LDA gives rhombohedral PbZnS2 (R3m, No. 160) a formation energy from the elements of -0.5 eV/atom.

SevenNet-0 (machine-learned potential) gives orthorhombic Pb4S3Se (Imma, No. 74) a formation energy from the elements of -0.5 eV/atom.

MACE-MPA-0 (machine-learned potential) predicts that trigonal GaYN2 (P3m1, No. 156) has a formation energy from the elements of -0.9 eV/atom.

PBEsol predicts that tetragonal Mg3Zn2O5 (I4/mmm, No. 139) has a formation energy from the elements of -2.2 eV/atom.

PBE predicts that Ti2WPdSi4 (Pm) (remark: doubtful: it includes the strain energy of another functional's geometry) has a formation energy from the elements of -0.4 eV/atom.

PBE predicts that rhombohedral InGa4Bi5 (R3m, No. 160) has a formation energy from the elements of 0.0 eV/atom.

PBEsol gives orthorhombic NbRuCoAg (Pmmm, No. 47) a formation energy from the elements of 0.1 eV/atom.

vdW-DF-C09 gives orthorhombic Ti2Ni2GeSi (Pmn21, No. 31) (remark: doubtful: it includes the strain energy of another functional's geometry) a formation energy from the elements of -0.8 eV/atom.

PET-OMAD-S+D3(BJ) (machine-learned potential) gives monoclinic CaMgCl4 (C2/m, No. 12) a formation energy from the elements of -2.3 eV/atom.

PBE+U gives monoclinic K2VTa6O18 (C2/m, No. 12) a formation energy from the elements of -3.2 eV/atom.

PBE gives orthorhombic KInCu2O4 (Amm2, No. 38) (remark: doubtful: it includes the strain energy of another functional's geometry) a formation energy from the elements of -0.8 eV/atom.

PBEsol gives monoclinic Ge2Sc2Se2Te3 (Cm, No. 8) a formation energy from the elements of -0.8 eV/atom.

r2SCAN gives V3Nb3CN5 (Cm) (remark: doubtful: it includes the strain energy of another functional's geometry) a formation energy from the elements of -1.0 eV/atom.

PBE gives trigonal SnZn2Se2Te (P-3m1, No. 164) a formation energy from the elements of -0.3 eV/atom.

PBE gives AuPdAl4 (Cccm) (remark: doubtful: it includes the strain energy of another functional's geometry) a formation energy from the elements of -0.4 eV/atom.

PBE+U predicts that CdVFeO4 (Pnma) has a formation energy from the elements of -1.9 eV/atom.